At the DFT (r2SCAN) level, Sr₂CuInO₃Se (space group P4/nmm) shows a hole effective mass (harmonic mean over directions) of 0.790 m_e.

At the rev-vdW-DF2 level, Hf₂SnSSe₅ (space group P3m1) shows a hole effective mass (harmonic mean over directions) of 0.273 m_e.

According to DFT-PBEsol, CaNbVO₆ (space group Cm) (remark: doubtful) has a hole effective mass (harmonic mean over directions) of 3.651 m_e.

At the DFT-PBEsol level, Sb₂ZrO₅ (space group Cmc2₁) (remark: doubtful: two programs disagree under PBEsol) shows a hole effective mass (harmonic mean over directions) of 1.404 m_e.

At the DFT (r2SCAN) level, Cs2SN2 (space group R-3m) shows a hole effective mass (harmonic mean over directions) of 1.878 m_e.

According to MGGAC, Ba₂MgS₂Br₂ (space group I4/mmm) has a hole effective mass (harmonic mean over directions) of 0.846 m_e.

According to DFT-PBEsol, BaMgOS (space group P6₃mc) has a hole effective mass (harmonic mean over directions) of 2.940 m_e, a Hill-averaged shear modulus G_H of 24.79 GPa, a Hill-averaged Young's modulus of 65.16 GPa, an elastic constant C11 of 93.12 GPa and an elastic constant C12 of 47.77 GPa.

According to DFT-PBEsol, MgAg₂SiSe₄ (space group Pmn2₁) has a hole effective mass (harmonic mean over directions) of 0.528 m_e, a Hill-averaged shear modulus G_H of 14.20 GPa, a Hill-averaged Young's modulus of 39.02 GPa, a ν_H of 0.374 and a longitudinal wave velocity of the polycrystalline aggregate of 3.768 km/s.